Crystal; Case; Theory; Remark; log10 of the site-normalized net reaction rate in s⁻¹ at 150 °C, with competing channels neglected; log10 of the site-normalized net reaction rate in s⁻¹ at 250 °C, with competing channels neglected; log10 of the site-normalized net reaction rate in s⁻¹ at 350 °C, with competing channels neglected
O-covered TiN(111) (1 ML O in the sites the next N layer would occupy), 1/3 of the O carrying H; "reaction O-[C5H13O2Si]* + Ru(EtCp)2 → O-Ru(EtCp)* + [C5H13O2Si]EtCp (Ru(EtCp)2 = bis(ethylcyclopentadienyl)ruthenium) at a full inhibitor layer of trimethoxy(propyl)silane (bound by Si(nPr)(OMe)3 + H* → SiC5H13O2* + CH4O; 1.8 per nm²), 1.62 nm² supercell, gas pressure 10 Pa"; transition-state theory on rev-vdW-DF2//r2SCAN+rVV10; "not checked against measurements; a surface atom is drawn up, over an unknown barrier; from a constrained structure, not a true saddle; other bonds change too; the final products' energy is unknown; with estimated vibrations"; -66.8; -54.2; -45.6